Relaxed structures from a DFT study of La on Al's site near the interface of amorphous Al2O3 on amorphous InGaZnO4

They can include metastable forms and reference structures, such as a clean host or a free molecule. Learned potentials proposed many of the starting structures, and made any amorphous part.

A periodic cell (Al51Ga20In20LaO158Zn20), relaxed in r2SCAN:
270
Lattice="11 0 0 0 11 0 0 0 25.6374" pbc="T T T"
O 5.162 6.647 0.102
O 7.832 9.772 0.189
O 0.528 10.057 0.163
In 2.369 3.768 0.337
La 7.127 7.645 0.416
Zn 6.878 0.3 0.704
Zn 3.537 0.564 0.651
O 8.706 5.63 0.818
Ga 5.306 4.963 0.937
In 9.666 9.505 1.02
O 5.706 3.112 1.075
In 3.375 7.251 1.085
In 10.795 6.298 1.222
O 1.344 7.793 1.15
Zn 10.703 3.034 1.515
O 3.529 5.113 1.519
O 0.089 1.119 1.596
O 2.922 2.165 1.629
O 3.39 9.851 1.55
O 8.757 3.179 1.681
Zn 1.55 9.668 1.849
O 0.466 4.582 2.322
O 5.813 0.306 2.368
O 9.641 7.829 2.406
Ga 5.796 2.13 2.573
Zn 8.213 5.095 2.641
O 6.255 5.523 2.618
O 8.806 10.756 2.6
O 4.34 7.666 2.978
Ga 10.427 0.394 3.146
Ga 2.807 2.082 3.434
In 4.275 9.911 3.434
O 0.454 9.835 3.475
Zn 8.878 2.755 3.657
O 1.021 6.829 3.698
O 7.119 2.122 3.848
O 4.565 2.732 3.836
Zn 4.865 4.745 3.864
Ga 10.663 8.077 3.92
Ga 1.229 4.955 3.96
O 2.903 0.404 4.128
O 9.18 4.554 4.238
Zn 2.859 7.179 4.231
In 7.356 10.939 4.193
O 1.633 3.09 4.37
In 5.983 7.308 4.351
O 6.022 9.376 4.384
O 10.176 1.536 4.551
O 3.13 5.269 4.553
Zn 1.641 10.231 5.05
O 7.829 7.002 5.132
O 3.01 8.883 5.069
Ga 5.667 2.494 5.481
O 6.085 4.321 5.45
O 8.742 10.149 5.566
Zn 0.126 3.012 5.707
O 10.596 8.187 5.724
O 6.487 0.927 5.938
O 0.773 4.968 5.876
In 8.201 5.095 5.948
O 4.968 6.858 6.147
In 2.754 4.115 6.352
In 9.793 0.582 6.578
O 4.097 2.387 6.565
Zn 0.241 6.613 6.701
In 8.642 8.308 6.652
O 0.842 10.784 6.735
In 3.829 8.351 6.944
Zn 2.7 0.994 7.116
O 9.701 2.654 7.053
O 1.466 2.596 7.194
O 4.082 10.446 7.322
Zn 5.592 5.437 7.379
O 9.382 6.348 7.399
O 1.716 7.745 7.588
In 6.304 10.878 7.693
O 7.372 4.464 7.758
O 6.986 8.87 7.836
Ga 0.797 9.348 7.928
O 3.944 4.554 8.019
O 8.384 0.45 8.173
In 8.041 2.593 8.506
Ga 4.36 2.766 8.54
O 6.03 1.926 8.639
O 10.084 9.073 8.601
In 0.214 3.088 8.836
Zn 8.49 5.542 9.01
O 3.274 1.225 9.128
O 4.151 8.368 9.053
Ga 3.826 10.268 9.236
O 5.901 6.139 9.268
O 1.915 9.804 9.384
O 10.905 1.114 9.486
O 9.382 3.833 9.639
Zn 2.247 7.63 9.579
In 6.262 8.178 9.68
O 5.632 10.449 9.831
O 1.71 3.905 9.999
In 9.307 10.949 10.018
Ga 9.973 7.91 10.116
Zn 1.589 0.56 10.151
O 8.304 7.086 10.218
O 4.539 3.434 10.37
Ga 4.692 5.3 10.361
O 0.485 6.942 10.351
Zn 6.048 1.331 10.562
O 8.015 1.521 10.603
O 3.198 6.432 10.764
Ga 2.886 3.001 11.193
O 9.774 9.379 11.29
In 1.254 5.36 11.579
O 2.168 1.407 11.732
In 9.158 2.84 11.724
O 5.902 8.495 11.935
O 3.385 9.364 11.854
O 5.447 5.935 12.018
Zn 7.53 6.275 11.963
Ga 4.229 7.521 11.987
O 10.953 3.694 12.136
O 5.201 1.246 12.261
O 8.137 4.539 12.404
Zn 5.01 10.342 12.389
O 2.87 4.253 12.509
O 10.152 1.117 12.795
Ga 0.977 1.27 13.124
Ga 9.819 8.907 13.085
O 8.31 7.741 13.183
O 0.571 8.241 13.402
Ga 2.297 9.116 13.351
Zn 4.355 4.914 13.462
O 3.286 7.319 13.519
O 0.625 5.57 13.642
Ga 5.934 2.049 13.709
O 7.798 2.188 13.779
Ga 6.707 8.427 13.764
Al 0.019 3.966 13.886
O 5.888 3.853 14.017
O 6.266 10.186 14.04
O 1.528 10.74 13.967
Al 7.775 4.06 14.066
O 1.05 2.622 14.347
Al 0.684 6.945 14.645
O 9.514 9.911 14.566
In 9.309 1.044 14.803
O 9.505 3.832 14.824
O 7.489 5.564 15.039
O 3.129 9.207 15.103
O 5.767 7.592 15.208
Al 3.678 7.49 15.345
O 5.339 1.437 15.388
O 4.167 5.681 15.382
O 10.227 7.195 15.581
O 2.006 6.741 15.741
Al 1.973 10.399 15.723
Al 6.2 10.907 15.656
O 3.097 3.397 15.897
Al 5.866 5.649 15.856
Al 9.85 8.935 16.02
Al 1.423 2.515 16.125
Al 8.673 6.448 16.061
O 7.848 0.242 16.214
Al 2.518 5.056 16.172
O 2.26 0.987 16.318
O 8.219 8.211 16.342
O 10.567 1.853 16.409
O 0.73 4.25 16.432
O 0.468 9.611 16.405
Al 4.606 2.713 16.465
Al 9.872 3.543 16.683
O 5.779 4.051 16.804
O 5.55 9.729 16.767
Al 6.539 8.205 16.92
O 8.115 2.716 17.164
O 8.944 5.087 17.18
O 4.02 7.655 17.305
O 6.687 6.371 17.37
Al 7.347 4.217 17.609
O 2.722 10.102 17.647
Al 7.919 1.081 17.778
O 2.632 5.234 17.939
Al 4.228 9.315 17.859
O 4.289 1.839 17.952
O 1.545 2.506 18.128
Al 0.999 9.499 18.124
Al 2.622 0.985 18.182
Al 1.146 4.295 18.498
Al 2.879 6.885 18.451
O 10.273 3.427 18.556
O 1.435 7.866 18.601
O 10.231 9.011 18.633
O 6.514 0.472 18.663
Al 10.906 1.744 18.727
O 6.833 8.496 18.684
O 0.897 0.149 18.846
O 9.351 0.74 18.751
O 0.089 5.676 18.907
Al 7.237 6.807 19.124
O 7.549 4.548 19.32
Al 9.459 4.958 19.306
Al 10.729 7.36 19.315
O 8.952 6.75 19.401
Al 5.094 1.359 19.48
O 4.608 9.411 19.576
Al 9.493 10.239 19.681
Al 6.389 9.873 19.813
O 3.336 0.763 19.943
O 3.598 6.731 20.065
O 1.841 4.233 20.294
O 6.063 6.261 20.313
O 5.978 2.687 20.389
O 0.447 1.847 20.509
O 8.011 10.123 20.55
Al 1.041 0.134 20.725
Al 6.194 4.488 20.656
O 2.054 9.643 20.818
O 5.619 0.255 20.939
Al 2.99 5.38 20.995
O 0.176 7.374 21.029
Al 3.777 10.239 21.006
O 9.771 4.654 21.086
O 10.479 10.348 21.089
Al 5.008 7.415 21.214
Al 1.342 2.975 21.442
O 4.412 4.457 21.529
O 6.275 8.677 21.464
Al 6.536 1.588 21.742
Al 0.222 5.695 21.82
Al 1.75 8.098 21.795
O 1.994 6.253 22.146
O 3.688 8.393 22.099
O 8.241 2.091 22.224
O 7.18 4.632 22.178
Al 7.643 9.494 22.159
Al 8.768 3.834 22.291
O 2.755 2.377 22.38
O 1.078 0.359 22.557
O 0.644 3.989 22.655
Al 4.154 3.308 22.834
Al 10.679 10.174 22.848
O 3.931 10.881 22.824
O 5.183 6.579 22.942
O 9.141 9.02 22.958
O 5.608 2.327 23.078
O 7.084 10.987 23.135
Al 2.545 0.845 23.265
O 10.38 6.025 23.343
O 0.804 8.791 23.269
Al 6.603 5.689 23.476
Al 9.468 7.434 23.718
Al 8.411 1.168 23.775
Al 4.274 7.902 23.757
Al 5.377 10.661 23.842
O 9.245 3.807 24.049
O 7.791 6.886 23.969
O 9.992 0.447 24.154
Al 10.973 4.377 24.212
O 5.448 9.034 24.426
O 4.03 3.514 24.607
O 2.831 7.921 24.763
O 2.171 0.887 24.943
Al 5.708 2.601 24.911
O 6.546 4.489 24.886
Al 1.088 8.397 24.995
O 7.534 1.949 25.119
O 5.207 0.799 25.221
O 0.4 2.801 25.279
O 10.228 7.851 25.285
Al 0.429 0.928 25.387
O 0.975 5.283 25.367
Ga 8.228 3.86 25.635

A periodic cell (Al51Ga20In20LaO158Zn20), relaxed in r2SCAN:
270
Lattice="11 0 0 0 11 0 0 0 25.6374" pbc="T T T"
Ga 8.187 3.86 0.138
O 7.566 10.021 0.325
In 2.477 3.916 0.437
Zn 5.697 10.338 0.47
O 5.667 7.12 0.561
Zn 3.355 0.578 0.671
La 7.912 7.863 0.777
In 8.602 0.675 0.87
O 8.803 5.363 1.045
Ga 5.57 5.291 1.101
In 10.915 6.182 1.145
In 3.563 7.494 1.078
O 1.401 7.668 1.088
O 5.733 3.266 1.206
O 3.719 5.343 1.343
O 8.886 2.68 1.579
O 3.256 9.798 1.563
O 10.971 0.882 1.654
O 2.856 2.197 1.671
Zn 10.884 2.862 1.668
Zn 1.311 9.558 1.701
O 5.445 0.216 2.242
O 0.711 4.469 2.224
Ga 5.702 2.003 2.499
O 9.564 7.264 2.646
O 8.697 10.655 2.761
O 6.387 5.591 2.883
Zn 8.449 5.595 3.042
O 4.337 7.707 3.088
Ga 10.376 0.15 3.279
Ga 2.809 2.001 3.483
O 0.412 9.614 3.478
In 4.199 9.875 3.496
Zn 8.781 2.687 3.613
O 1.124 6.709 3.691
O 7.05 1.925 3.768
O 4.566 2.637 3.868
Ga 10.707 7.857 3.95
Zn 4.997 4.653 3.98
Ga 1.315 4.863 3.956
O 2.806 0.331 4.2
O 9.262 4.376 4.329
Zn 2.926 7.087 4.292
O 1.601 3.005 4.374
In 6.031 7.322 4.388
In 7.427 10.879 4.426
O 6.011 9.401 4.463
O 10.113 1.421 4.582
O 3.206 5.147 4.55
Zn 1.558 10.057 5.056
O 7.893 6.881 5.158
O 2.999 8.801 5.164
Ga 5.677 2.376 5.497
O 6.173 4.168 5.525
Zn 0.062 2.904 5.661
O 10.668 8.062 5.747
O 8.828 10.096 5.778
O 0.803 4.88 5.874
In 8.249 4.957 6.036
O 6.651 0.955 6.1
O 5.014 6.775 6.159
In 2.744 4.002 6.344
O 4.094 2.276 6.553
In 8.731 8.201 6.736
Zn 0.308 6.503 6.751
O 0.898 10.687 6.777
In 9.854 0.5 6.883
In 3.907 8.284 6.989
Zn 2.716 0.87 7.072
O 9.673 2.615 7.109
O 1.446 2.498 7.176
Zn 5.606 5.362 7.411
O 9.437 6.217 7.429
O 4.184 10.37 7.374
O 1.789 7.619 7.626
O 6.998 8.787 7.844
In 6.379 10.82 7.812
O 7.375 4.43 7.856
Ga 0.845 9.213 7.923
O 3.942 4.467 7.999
O 8.402 0.395 8.454
Ga 4.338 2.691 8.524
O 10.13 8.897 8.518
In 8.024 2.559 8.58
O 6.008 1.886 8.673
In 0.218 3.085 8.793
O 3.276 1.159 9.09
Zn 8.514 5.529 9.064
O 4.188 8.302 9.106
O 5.894 6.088 9.297
Ga 3.849 10.194 9.282
O 10.877 1.063 9.36
O 1.934 9.734 9.383
Zn 2.25 7.559 9.607
O 9.429 3.842 9.676
In 6.296 8.125 9.694
O 5.635 10.416 9.94
Zn 1.583 0.545 10.006
O 1.649 3.926 10.021
Ga 9.973 7.945 10.131
O 8.304 7.09 10.243
O 4.499 3.39 10.38
Ga 4.686 5.254 10.378
O 0.47 6.952 10.418
In 9.342 0.197 10.461
Zn 5.968 1.405 10.59
O 7.916 1.729 10.71
O 3.187 6.368 10.793
Ga 2.833 3.016 11.187
O 9.743 9.372 11.339
O 2.112 1.401 11.613
In 1.21 5.362 11.634
In 9.155 3.043 11.735
O 3.439 9.329 11.786
O 5.42 5.891 12.042
Zn 7.497 6.368 11.997
Ga 4.242 7.481 11.984
O 5.949 8.42 11.986
O 5.165 1.222 12.293
O 10.969 3.694 12.296
Zn 5.083 10.302 12.299
O 10.091 1.015 12.521
O 8.109 4.651 12.465
O 2.819 4.204 12.565
Ga 0.904 1.254 12.966
Ga 9.834 8.937 13.16
O 8.341 7.764 13.273
Ga 2.328 9.119 13.273
O 0.583 8.286 13.409
Zn 4.345 4.86 13.461
O 3.261 7.347 13.503
Ga 5.959 2.022 13.698
O 0.602 5.636 13.671
O 7.829 2.205 13.768
Ga 6.728 8.45 13.819
O 1.565 10.766 13.827
O 5.886 3.821 14.026
O 6.303 10.214 14.037
Al 0.078 4.018 14.089
Al 7.739 4.092 14.093
O 0.879 2.441 14.331
Al 0.688 7.021 14.668
O 9.559 9.964 14.654
In 9.319 1.064 14.779
O 9.442 3.846 14.855
O 3.197 9.276 15.036
O 7.457 5.605 15.061
O 5.742 7.625 15.232
O 4.15 5.718 15.343
Al 3.681 7.544 15.32
O 5.339 1.456 15.384
O 10.256 7.263 15.646
Al 2.02 10.474 15.562
Al 6.199 10.931 15.651
O 3.092 3.427 15.797
O 2.02 6.813 15.751
Al 5.834 5.74 15.864
Al 8.685 6.511 16.012
Al 1.437 2.531 16.053
O 0.711 4.272 16.067
Al 2.502 5.091 16.092
O 7.83 0.334 16.202
Al 9.889 8.995 16.195
O 2.292 1.02 16.261
O 8.193 8.247 16.303
O 0.592 9.656 16.28
Al 4.615 2.779 16.402
O 10.535 1.879 16.474
Al 9.8 3.579 16.662
O 5.747 4.131 16.783
O 5.579 9.757 16.783
Al 6.556 8.242 16.951
O 8.07 2.828 17.223
O 8.925 5.165 17.18
O 4.015 7.688 17.321
O 6.642 6.42 17.405
Al 7.284 4.348 17.622
O 2.812 10.188 17.65
Al 7.877 1.17 17.754
O 4.308 1.957 17.918
O 2.586 5.244 17.875
Al 4.267 9.34 17.881
O 1.561 2.587 18.025
Al 1.102 9.587 17.976
Al 2.673 1.056 18.11
O 10.156 9.063 18.268
Al 2.835 6.904 18.413
Al 10.883 1.768 18.541
O 10.326 3.503 18.464
Al 1.155 4.322 18.549
O 1.429 7.966 18.523
O 0.901 0.203 18.715
O 6.494 0.554 18.654
O 9.328 0.773 18.672
O 0.11 5.755 18.712
O 6.859 8.556 18.716
Al 9.476 5.063 19.165
Al 7.241 6.837 19.153
Al 10.753 7.423 19.164
O 7.519 4.753 19.326
O 8.986 6.867 19.336
Al 5.11 1.487 19.464
Al 9.427 10.213 19.478
O 4.633 9.465 19.603
Al 6.396 9.963 19.837
O 3.354 0.864 19.871
O 3.458 6.783 20.086
O 1.79 4.27 20.301
O 0.41 1.846 20.396
O 6.005 2.838 20.375
O 6.011 6.383 20.356
O 8.041 10.225 20.519
Al 0.975 0.15 20.579
Al 6.222 4.625 20.765
O 2.053 9.724 20.766
O 10.529 10.137 20.802
O 5.654 0.393 20.931
O 9.846 4.692 20.867
O 0.263 7.393 20.869
Al 3.739 10.37 20.925
Al 2.967 5.396 21.033
Al 5.051 7.552 21.286
Al 1.185 3.009 21.395
O 6.304 8.832 21.521
O 4.393 4.513 21.613
Al 6.654 1.74 21.686
Al 0.152 5.752 21.731
Al 1.847 8.043 21.659
O 3.67 8.476 22.044
O 8.272 2.458 22.162
O 1.911 6.2 22.176
Al 7.658 9.72 22.186
O 7.199 4.902 22.297
O 2.573 2.434 22.38
Al 8.922 4.301 22.364
O 0.809 0.318 22.522
Al 10.763 9.844 22.524
O 3.77 0.039 22.645
O 0.391 3.929 22.635
Al 4.064 3.272 22.833
O 9.864 5.963 22.941
O 9.167 9.094 22.924
O 7.183 0.287 23.033
O 5.503 2.219 23.033
O 5.204 6.832 23.069
O 0.855 8.608 23.139
Al 2.329 0.844 23.185
Al 5.299 0.24 23.576
Al 8.463 1.672 23.745
Al 6.587 5.926 23.667
Al 9.402 7.441 23.683
Al 4.288 8.249 23.724
O 9.258 3.71 24.173
O 7.767 7.098 24.194
Al 0.042 3.966 24.332
O 5.281 9.581 24.299
O 9.733 0.807 24.627
O 3.996 3.56 24.575
O 2.909 8.021 24.755
O 2.127 0.837 24.868
O 6.491 4.682 25.016
Al 1.068 8.351 24.954
O 7.391 2.177 25.091
Al 5.606 2.758 25.057
O 5.003 1.019 25.196
O 0.957 5.18 25.2
O 10.304 7.618 25.18
Al 0.418 0.754 25.424
O 0.521 2.655 25.423
O 0.563 9.96 25.591

A periodic cell (Al51Ga20In20LaO158Zn20, charge -1, net moment 1 μB), relaxed in r2SCAN:
270
Lattice="11 0 0 0 11 0 0 0 25.6374" pbc="T T T"
Ga 8.189 3.877 0.135
O 7.516 10.025 0.276
In 2.462 3.928 0.421
Zn 5.641 10.306 0.507
O 5.668 7.123 0.55
Zn 3.334 0.615 0.661
In 8.552 0.687 0.816
La 7.913 7.887 0.764
O 8.795 5.378 1.046
Ga 5.567 5.291 1.09
In 3.558 7.485 1.06
O 1.399 7.685 1.085
O 5.711 3.263 1.186
In 10.907 6.195 1.162
O 3.715 5.344 1.315
O 8.909 2.686 1.528
O 3.291 9.827 1.523
O 0.007 0.892 1.63
O 2.859 2.221 1.672
Zn 10.897 2.866 1.655
Zn 1.334 9.581 1.686
O 0.734 4.473 2.204
O 5.516 0.19 2.311
Ga 5.688 2.011 2.488
O 9.546 7.297 2.632
O 8.692 10.63 2.659
O 6.361 5.575 2.865
Zn 8.426 5.647 3.076
O 4.282 7.703 3.067
Ga 10.354 0.133 3.211
Ga 2.775 2.017 3.485
O 0.412 9.621 3.456
In 4.152 9.867 3.5
Zn 8.792 2.732 3.56
O 7.087 1.951 3.683
O 1.079 6.715 3.671
O 4.548 2.627 3.863
Ga 10.683 7.888 3.946
Zn 4.979 4.644 3.972
Ga 1.301 4.875 3.952
O 2.76 0.333 4.158
In 7.308 10.868 4.245
O 9.3 4.396 4.31
Zn 2.879 7.092 4.278
O 1.57 3.023 4.381
In 5.974 7.29 4.377
O 10.119 1.427 4.505
O 3.191 5.155 4.542
O 5.943 9.359 4.478
O 7.86 6.821 5.098
O 2.938 8.806 5.148
Zn 1.522 10.094 5.074
Ga 5.608 2.392 5.511
O 6.16 4.161 5.512
O 8.74 10.051 5.567
Zn 0.05 3 5.675
O 10.621 8.095 5.746
O 0.813 4.945 5.883
O 6.543 0.911 5.966
In 8.261 4.912 6.038
O 4.971 6.792 6.17
In 2.732 4.064 6.389
In 9.749 0.563 6.542
O 4.048 2.311 6.58
In 8.644 8.202 6.631
Zn 0.271 6.552 6.775
O 0.806 10.74 6.769
O 9.614 2.676 7.005
In 3.836 8.303 6.98
Zn 2.642 0.93 7.122
O 1.408 2.554 7.196
O 4.101 10.406 7.348
Zn 5.608 5.402 7.419
O 9.395 6.272 7.43
O 1.706 7.702 7.656
In 6.309 10.822 7.703
O 6.994 8.809 7.821
O 7.35 4.444 7.855
O 3.957 4.498 8.028
Ga 0.781 9.31 7.973
O 8.385 0.425 8.178
In 8.031 2.557 8.538
O 6.016 1.873 8.643
Ga 4.353 2.714 8.553
O 10.08 9.048 8.682
In 0.21 3.088 8.842
O 3.259 1.197 9.132
Zn 8.498 5.528 9.066
O 4.158 8.338 9.088
O 5.903 6.129 9.302
Ga 3.827 10.238 9.261
O 1.915 9.79 9.413
O 10.875 1.146 9.57
Zn 2.253 7.612 9.621
O 9.388 3.811 9.664
In 6.287 8.162 9.69
O 5.638 10.412 9.868
O 1.705 3.914 10.017
In 9.302 10.907 10.023
Zn 1.578 0.557 10.142
Ga 9.98 7.91 10.21
O 8.312 7.071 10.274
O 4.547 3.411 10.389
Ga 4.707 5.275 10.384
O 0.498 6.946 10.429
Zn 6.054 1.307 10.565
O 8.015 1.504 10.623
O 3.213 6.403 10.793
Ga 2.885 3.007 11.193
O 9.774 9.381 11.379
In 1.265 5.359 11.613
O 2.17 1.416 11.721
In 9.175 2.835 11.719
O 3.421 9.346 11.827
O 5.457 5.914 12.049
Zn 7.544 6.277 11.999
Ga 4.254 7.503 11.996
O 5.933 8.468 11.986
O 10.951 3.71 12.179
O 5.21 1.227 12.269
O 8.149 4.534 12.429
Zn 5.055 10.318 12.36
O 2.866 4.231 12.542
O 10.154 1.114 12.828
Ga 0.98 1.295 13.102
Ga 9.838 8.935 13.184
O 8.349 7.73 13.267
Ga 2.328 9.12 13.32
O 0.598 8.269 13.439
Zn 4.366 4.892 13.466
O 3.287 7.335 13.522
Ga 5.956 2.035 13.698
O 0.643 5.594 13.694
O 7.815 2.191 13.813
Ga 6.738 8.436 13.791
Al 0.025 3.993 13.921
O 1.596 10.771 13.912
O 5.893 3.835 14.03
O 6.311 10.2 14.046
Al 7.771 4.057 14.082
O 1.027 2.619 14.36
Al 0.713 6.988 14.682
O 9.553 9.909 14.698
In 9.331 1.028 14.817
O 9.505 3.86 14.857
O 7.492 5.575 15.052
O 3.224 9.26 15.066
O 5.773 7.612 15.231
Al 3.713 7.532 15.334
O 5.337 1.445 15.382
O 4.18 5.715 15.37
Al 2.061 10.457 15.638
Al 6.211 10.926 15.65
O 10.282 7.224 15.661
O 2.045 6.8 15.769
O 3.119 3.441 15.862
Al 5.87 5.708 15.859
Al 8.707 6.481 16.018
Al 1.461 2.559 16.108
O 7.837 0.31 16.219
Al 2.551 5.101 16.156
Al 9.912 8.953 16.213
O 2.306 1.033 16.284
O 8.222 8.207 16.339
O 0.608 9.63 16.313
Al 4.634 2.761 16.422
O 0.762 4.286 16.396
O 10.581 1.88 16.464
Al 9.859 3.58 16.676
O 5.778 4.102 16.787
O 5.598 9.751 16.783
Al 6.568 8.223 16.945
O 8.098 2.798 17.213
O 8.935 5.141 17.19
O 4.042 7.692 17.335
O 6.651 6.399 17.403
Al 7.312 4.31 17.627
O 2.817 10.178 17.64
Al 7.893 1.152 17.765
O 4.33 1.93 17.933
O 2.663 5.264 17.934
Al 4.286 9.346 17.878
Al 1.106 9.566 18.009
Al 2.683 1.051 18.136
O 1.581 2.549 18.096
O 10.173 9.036 18.298
Al 1.143 4.336 18.433
Al 2.877 6.921 18.448
O 10.308 3.473 18.501
Al 10.901 1.761 18.581
O 1.452 7.953 18.559
O 0.909 0.178 18.745
O 6.511 0.537 18.668
O 9.348 0.749 18.675
O 0.1 5.754 18.714
O 6.858 8.54 18.716
Al 7.243 6.82 19.148
Al 9.483 5.043 19.176
Al 10.754 7.406 19.182
O 7.523 4.723 19.331
O 8.983 6.848 19.355
Al 5.121 1.464 19.477
Al 9.437 10.195 19.494
O 4.636 9.458 19.603
Al 6.403 9.942 19.842
O 3.366 0.841 19.885
O 3.493 6.802 20.122
O 1.766 4.294 20.278
O 0.4 1.824 20.428
O 6.004 2.818 20.386
O 6.019 6.367 20.354
O 8.046 10.206 20.526
Al 0.975 0.133 20.604
Al 6.221 4.609 20.758
O 2.054 9.711 20.778
O 10.528 10.124 20.826
O 5.659 0.371 20.938
O 9.845 4.685 20.88
O 0.263 7.376 20.885
Al 3.746 10.348 20.945
Al 2.964 5.387 21.016
Al 5.041 7.536 21.276
Al 1.194 3.022 21.366
O 6.305 8.814 21.521
O 4.393 4.503 21.595
Al 6.652 1.718 21.698
Al 0.17 5.729 21.735
Al 1.847 8.035 21.67
O 3.678 8.492 22.047
O 8.268 2.456 22.143
O 1.93 6.199 22.177
Al 7.653 9.711 22.194
O 7.192 4.897 22.295
O 2.579 2.428 22.351
Al 8.908 4.302 22.355
O 0.816 0.299 22.539
Al 10.757 9.839 22.548
O 0.426 3.937 22.63
O 3.776 0.043 22.657
Al 4.062 3.266 22.818
O 9.161 9.086 22.936
O 7.178 0.284 23.031
O 5.502 2.215 23.041
O 9.881 5.943 22.959
O 5.193 6.821 23.063
O 0.846 8.592 23.143
Al 2.334 0.852 23.178
Al 5.305 0.228 23.598
Al 8.486 1.715 23.737
Al 6.581 5.925 23.661
Al 9.407 7.429 23.683
Al 4.287 8.241 23.722
O 9.255 3.687 24.15
O 7.769 7.089 24.181
Al 0.039 3.992 24.317
O 5.267 9.57 24.308
O 9.733 0.809 24.608
O 3.985 3.557 24.559
O 2.903 8.008 24.742
O 2.123 0.869 24.858
Al 5.598 2.757 25.044
O 6.489 4.68 25.006
Al 1.064 8.348 24.954
O 7.388 2.184 25.075
O 5.007 1.013 25.215
O 0.94 5.207 25.195
O 10.294 7.628 25.186
Al 0.414 0.767 25.411
O 0.518 2.676 25.401
O 0.577 9.97 25.569
